Calculations on Au1 Cu2 Sc4 Zn1 (space group No. 166) with r²SCAN yield a field gradient Vzz (Au) of 0.52 ×10²¹ V/m² and a field gradient's asymmetry (Au) of 0.00. With r²SCAN, we obtain for B1 Ir1 N1 Y1 (space group No. 129) a field gradient Vzz (Ir) of 44.2 ×10²¹ V/m², a field gradient's asymmetry (Ir) of 0.00, a quadrupole coupling size (Ir) of 873 MHz and a highest NQR line (Ir) of 436 MHz. Calculations on Mg2Ir2Sn (space group Immm) with r²SCAN yield a field gradient Vzz (Ir) of -24.4 ×10²¹ V/m² and a field gradient's asymmetry (Ir) of 0.28. With r²SCAN, we obtain for Ga1 Ir2 Sc4 Zn1 (space group No. 166) a field gradient Vzz (Ir) of -0.28 ×10²¹ V/m², a field gradient's asymmetry (Ir) of 0.00, a quadrupole coupling size (Ir) of 5.47 MHz and a highest NQR line (Ir) of 2.74 MHz. Calculations on Ni4 Pt4 V1 (space group No. 139) with r²SCAN yield a field gradient Vzz (Pt) of 9.76 ×10²¹ V/m² and a field gradient's asymmetry (Pt) of 0.32. With r²SCAN, we obtain for Pt1 Ta8 (space group No. 69) a field gradient Vzz (Pt) of -6.60 ×10²¹ V/m² and a field gradient's asymmetry (Pt) of 0.21. With r²SCAN+rVV10, we obtain for La4Ir2Ag (space group R-3m) a field gradient Vzz (Ir) of -3.07 ×10²¹ V/m², a field gradient's asymmetry (Ir) of 0.00, a quadrupole coupling size (Ir) of 60.6 MHz, a highest NQR line (Ir) of 30.3 MHz and a field gradient Vzz (Ag) of 0.20 ×10²¹ V/m². With r²SCAN, we obtain for Cr1 Ir1 Pt1 V1 (space group No. 47) a field gradient Vzz (Pt) of 7.10 ×10²¹ V/m² and a field gradient's asymmetry (Pt) of 0.22.